Formula & Space group & Theory & Mean Rb NN distance [angstrom] & Mean K NN distance [angstrom] \\
\hline
KRb3F2Cl2 & Pm & DFT (PBE) & 2.804 & 2.539 \\